PBEsol on HSE06 geometries predicts that a defect pair of a missing Si atom and a substitutional P impurity at the Si site in zircon (ZrSiO₄) (charge 0, spin 1/2, about Cs symmetry, nucleus: Si with 4 O at 1.62 to 1.64 Å, 3.38 Å from the atom with the most spin) has a spin-up minus spin-down electron count in the atom's Voronoi cell of 0.000 electrons.

PBEsol on HSE06 geometries gives a defect pair of a substitutional Hf impurity at the Si site and a substitutional Hf impurity at the Si site in β-trisilicon tetranitride (charge -1, spin 1/2, about C1 symmetry, nucleus: Si with 4 N at 1.67 to 1.76 Å, 2.99 Å from the atom with the most spin) a spin-up minus spin-down electron count in the atom's Voronoi cell of 0.009 electrons.